Simulation summary

| Compound | Space group | Functional | Lowest optical phonon frequency at Γ (imaginary shown as negative) [cm-1] | ⟨ε∞⟩ | Orientationally averaged refractive index in the long-wavelength limit | Birefringence Δn (ne − no) |
|---|---|---|---|---|---|---|
| Li3S4Ta | P-43m, cubic | DFT (PBEsol) | 88.46 | 3.046 | 1.745 | 0.000 |